Computed values

crystal & system & functional & remark & switching barrier [meV per formula unit] \\
\hline
charge-compensated La/Gd co-doped polar orthorhombic HfO$_{2}$ (Pca2_1) with La on 6.25% and Gd on 6.25% of cation sites and vacancies on 3.12% of O sites & stress-free, one quasi-random Hf28La2Gd2O62 cell, uniform polarization reversal through the tetragonal structure & HSE06 on r2SCAN+rVV10 geometries & not checked against measurements; includes an atom's hop to another site & 27.4 \\
polar orthorhombic (Pca21) HfO2 with Sr on 3.12% of the cation sites and compensating vacancies on 1.56% of the O sites & (001) film at -1% biaxial strain, one quasi-random Hf31SrO63 cell, lowest unconstrained path found for polarization reversal in 32 formula units & HSE06 on r2SCAN+rVV10 geometries & not checked against measurements; the path passes a structure below both polar states & 35.3 \\